With DFT-PBEsol, we obtain for randomly distributed substitutional Pd on Cu sites in copper dialuminide in I4/mcm (c = 11.9/100 per lattice site, or 36% relative to Cu sites only) a typical Pd–Pd nearest-neighbor distance of 3.73 Å, a typical d<sub>NN</sub>(Pd→Cu) of 2.49 Å, a typical d<sub>NN</sub>(Pd→Al) of 2.57 Å, a typical Cu–Cu nearest-neighbor distance of 2.40 Å, a typical d<sub>NN</sub>(Cu→Al) of 2.54 Å and a typical Al–Al nearest-neighbor distance of 2.71 Å.

Calculations on a surface Zn atom (bonded to 3 O, and to O of the adsorbate; 1.3 Å below the adsorbate-free surface's top heavy atom) beside intact adsorbed H2O on hydroxyl-covered wurtzite-type ZnO(0001) bearing 5.6 bridge-bonded OH groups per square nanometer (adsorbate coverage of 0.92 per nm²) with HSE06 ΔSCF on r2SCAN+rVV10 geometries (remark: the slab has an unscreened polarization field; the slab's own field lowers the top's lines by roughly 0.2 eV against the substrate's; a bond of the surface opens) yield an E<sub>B</sub>(Zn 2p3/2) − E<sub>B</sub>(substrate Zn 2p3/2) of 0.44 eV.